We ran r2SCAN+rVV10 on a single Mo adatom on a 2-ML pseudomorphic Nb film on Mo(110) (remark: the added element's arrangement is assumed) and found that its d_min(adatom–Nb) at the saddle point of the lowest-energy hopping path is 2.39 Å, its height above the topmost atom of the clean surface at the saddle point of the lowest-barrier hop is 1.80 Å, its Bader charge at the transition state of the lowest-barrier hop is -0.38 e and its absolute Hirshfeld spin moment of the adatom at the saddle point of the easiest hop is 0.60 μB.
We ran r2SCAN+rVV10 on an isolated Cu adatom on a pseudomorphic Nb monolayer on Ta(110) (remark: the added element's arrangement is assumed) and found that its shortest distance to an Nb atom at the most stable adsorption site is 2.57 Å, its height h at the preferred adsorption site, above the top atom of the clean surface is 1.93 Å, its Bader charge in the ground-state adsorption site is -0.46 e and its abs(m_s) of the adatom from Hirshfeld partitioning, lowest-energy adsorption site is 0.00 μB.
When a single W adatom on a 2-ML pseudomorphic Nb film on W(110) is calculated with r2SCAN+rVV10 (remark: the added element's arrangement is assumed), the d_min(adatom–Nb) at the saddle point of the lowest-energy hopping path is 2.41 Å, the height above the topmost atom of the clean surface at the saddle point of the lowest-barrier hop is 1.79 Å, the Bader charge at the transition state of the lowest-barrier hop is -0.53 e and the absolute Hirshfeld spin moment of the adatom at the saddle point of the easiest hop is 0.00 μB.
When a Cu adatom on Nb(110) is calculated with r2SCAN+rVV10, the shortest distance to an Nb atom at the most stable adsorption site is 2.57 Å, the height h at the preferred adsorption site, above the top atom of the clean surface is 1.92 Å, the Bader charge in the ground-state adsorption site is -0.46 e and the abs(m_s) of the adatom from Hirshfeld partitioning, lowest-energy adsorption site is 0.00 μB.